Calculated properties

Task: estimate the DFT-HSE06 result for CdS (cadmium monosulfide) (No. 186) (using the CdSe cell parameters).
Answer: calculated E_gap 1.92 eV
In experiments on unstrained CdS (P63mc), the band gap is 2.42 eV (bulk).

Task: estimate the DFT-HSE06 result for C1 O2 Ti2 (No. 119).
Answer: calculated E_gap 1.87 eV